Computed values

1. MgSO4 (I41/a): HSE06 computed minimum direct band gap 7.59 eV